Compound; Space group; Case; Functional; Result
monoclinic zirconia (001) surface; -; 10.6 Å film; DFT-PBEsol; VBM depth below vacuum 7.16 eV
trigonal BaSrIn4As4; P-3m1; -; PBE+D3; calculated energy of the lowest unoccupied state relative to the highest occupied state 0.102 eV